Calculated properties

transition-state theory on r2SCAN+rVV10 predicts that a lone Ge ad-atom on Cu(111) (remark: this method missed its lab check on barriers; only a scale, as the barrier is under 3 kT) has a site-to-site jump frequency per path along the easiest direction at 25 °C of 1.4e+11 s⁻¹, a site-to-site jump frequency per path along the easiest direction at 100 °C of 2.3e+11 s⁻¹, a site-to-site jump frequency per path along the easiest direction at 250 °C of 4.2e+11 s⁻¹ and a site-to-site jump frequency per path along the easiest direction at 400 °C of 5.9e+11 s⁻¹.
transition-state theory on PBEsol predicts that a lone Ir ad-atom on Pd(111) (remark: the same calculation in r2SCAN+rVV10 missed its lab check on barriers; only a scale, as the barrier is under 3 kT) has a site-to-site jump frequency per path along the easiest direction at 250 °C of 1.9e+11 s⁻¹ and a site-to-site jump frequency per path along the easiest direction at 400 °C of 3.2e+11 s⁻¹.
transition-state theory on PBEsol with r2SCAN+rVV10's prefactor gives a lone Ni ad-atom on Mo(211) (remark: the same calculation in r2SCAN+rVV10 missed its lab check on barriers) a site-to-site jump frequency per path along the easiest direction at 25 °C of 110000 s⁻¹, a site-to-site jump frequency per path along the easiest direction at 100 °C of 3.5e+06 s⁻¹, a site-to-site jump frequency per path along the easiest direction at 250 °C of 1.8e+08 s⁻¹ and a site-to-site jump frequency per path along the easiest direction at 400 °C of 1.6e+09 s⁻¹.
transition-state theory on HSE06//r2SCAN+rVV10 with r2SCAN+rVV10's prefactor predicts that a single V adatom on bare Si(100), with buckled dimers (p(2×2)) (remark: the same calculation in r2SCAN+rVV10 missed its lab check on barriers; the adatom is metastable, as it's lower once it enters or rearranges the surface; it lies within the top layers, so is no ordinary adatom; assumes that the spin changes freely along the path; functionals disagree on its spin) has a site-to-site jump frequency per path along the easiest direction at 25 °C of 21000 s⁻¹, a site-to-site jump frequency per path along the easiest direction at 100 °C of 1.2e+06 s⁻¹, a site-to-site jump frequency per path along the easiest direction at 250 °C of 1.3e+08 s⁻¹ and a site-to-site jump frequency per path along the easiest direction at 400 °C of 1.8e+09 s⁻¹.